Task: estimate the HSE06 ΔSCF on r2SCAN geometries result for an O atom (neighbours Ga at 1.96 Å (which has 4 O), In at 2.19 Å (5 O), In at 2.21 Å (5 O), In at 2.25 Å (5 O); 2.71 Å from the defect) at an O vacancy (charge +2; the missing O was bonded to 2 In, 1 Ga and 1 Zn; nearest metals Ga at 2.1 Å, In at 2.2 Å, In at 2.7 Å, Zn at 2.9 Å and Ga at 3.1 Å) in InGaZnO4 (amorphous, low density, 4.75 g/cm³) (remark: not checked against measurements; a learned potential made the glass; includes a lasting rearrangement of the glass; without the cell's charged background, about 0.2 eV higher per unit of positive charge).
Answer: O 1s core-level binding energy shift relative to the O average in the defect-free film 1.23 eV